DFT results

formula, symmetry, case, method, maximum dynamically screened moment of a d shell in the paramagnetic state [Bohr magnetons], highest instantaneous on-site magnetic moment of the d electrons [Bohr magnetons], mass enhancement factor
NbSnS2Se2, P-3m1, +1% biaxial strain in the (0001) plane, PBEsol+DMFT, 0.213, 1.714, 1.163